DFT results

Calculations on an isolated silicon atom adsorbed on the graphene basal plane with PBEsol (remark: not checked against measurements) yield an adsorption energy from the free atom (negative if bound) of -0.829 eV.
With HSE06 ΔSCF on r²SCAN+rVV10 geometries, we obtain for an O atom (bonded to H and C, and to Al of the surface) of intact adsorbed iPrOH on amorphous Al2O3 with 7.2 OH groups/nm² (surface coverage 0.90 nm⁻²) (remark: one small patch, and a learned potential made the glass; the surface is metastable, as it has a lower form) a core-level O 1s binding energy (from the vacuum level of the adsorbate-free surface, calibrated to one measured line) of 539.47 eV and a core-level O 1s binding-energy shift (relative to the substrate's own line) of 3.48 eV.
Calculations on the reaction H* → H(g) (desorption of a radical) at a surface In atom on InP (110) surface, otherwise clean (an adjacent P free of adsorbates, cell area 1.47 nm²) with r²SCAN+rVV10 yield a length of the In-H bond before it breaks of 1.73 Å.
Calculations on an unsupported 3-cation-layer Hf0.5Zr0.5O2 (-111) slab cleaved from the monoclinic P21/c phase (alternate-plane Hf/Zr ordering, with in-plane lattice relaxation, areas of the bulk-truncated slab, bare surfaces) with one-shot HSE06 on r²SCAN+rVV10 orbitals and geometries (remark: not checked against measurements) yield a surface energy (mean of both faces) of 1.0 J/m2 and an energy relative to the bulk monoclinic (P21/c) phase of 473.0 meV per cation.